Simulation summary

| formula | space group | case | method | volume [Å³ per atom] |
|---|---|---|---|---|
| orthorhombic W₃Mo₄ | Fmm2 | +0.8% uniaxial strain parallel to [001] | EAM (force field) | 15.8 |
| Nb6AlSn | Pm-3 | - | DFT-r2SCAN | 18.0 |
| Ag2ZnAsSeS3 | P1 | - | DFT-r2SCAN | 22.9 |
| orthorhombic HgSnBi₂ | Pmmn | - | DFT-r2SCAN | 29.8 |